Calculated properties

TiNb4TaC6 (P1), neutral vacancy on the Nb sublattice (VNb) (site 4 of 4), 36-atom simulation cell | DFT (PBEsol) (remark: doubtful: it relaxed to a cell whose proportions differ from the given one's by over 8%) | density of states within about 0.4 eV of the Fermi level 0.306 states/eV per atom
Ti2V3Fe (R-3m) | DFT-LDA | density of states within about 0.4 eV of the Fermi level 1.082 states/eV per atom
Pd5Bi2 (P-1), neutral vacancy on the Pd sublattice (VPd) (site 3 of 4), 28-atom simulation cell | hybrid DFT (HSE06) | density of states within about 0.4 eV of the Fermi level 0.366 states/eV per atom
PdNi5PtGe4 (P3m1) | rev-vdW-DF2 | density of states within about 0.4 eV of the Fermi level 0.546 states/eV per atom
In2Al2N3Sb (Pm), neutral In vacancy (site 2 of 4), 32-atom cell | r²SCAN+SOC (remark: doubtful) | density of states within about 0.4 eV of the Fermi level 0.125 states/eV per atom
Y4Ni2InSn4 (P-1), neutral vacancy on the Y sublattice (VY) (16-fold site), 33-atom simulation cell | hybrid DFT (HSE06) | density of states within about 0.4 eV of the Fermi level 0.383 states/eV per atom
NbRhP (Pnma), neutral P antisite on the Nb site (PNb), 24-atom simulation cell | DFT (PBEsol) | density of states within about 0.4 eV of the Fermi level 0.522 states/eV per atom
MnHfAs2 (P-3m1), P substituting for As (next to 6 Hf), 25% P | hybrid DFT (HSE06) | density of states within about 0.4 eV of the Fermi level 0.225 states/eV per atom | spin polarisation near the Fermi level 24.47 % | net spin moment of the cell 8.435 μB | largest spin moment on one atom 4.359 μB
Y4CBiSb (Cmcm) | hybrid DFT (HSE06) | density of states within about 0.4 eV of the Fermi level 0.619 states/eV per atom | energy of mixing from Y4CSb2 and Y4CBi2 in the I4/mmm structure 2.112 meV/atom
anticotunnite magnesium silicide, Si-site Sb (SbSi), substitution level 1/16 | hybrid DFT (HSE06) | density of states within about 0.4 eV of the Fermi level 0.126 states/eV per atom
YZr3N4 (Cmmm), neutral interstitial H (H_{i}), 32-atom simulation cell | DFT-LDA | density of states within about 0.4 eV of the Fermi level 0.282 states/eV per atom
Au4Cu4Ge (I4/mmm), Au-site In (InAu), substitution level 1/12 | optB88-vdW | density of states within about 0.4 eV of the Fermi level 0.310 states/eV per atom